First-principles data

r²SCAN+rVV10 gives orthorhombic Fe1 Mn1 Se3 Sn1 [Cmcm] a largest atomic moment of 4.28 μB, a magnetisation of 0.09 T, a size of the spin polarisation at Fermi level of 100 % and a lead of parallel spins over the best other order of -183 meV per magnetic atom.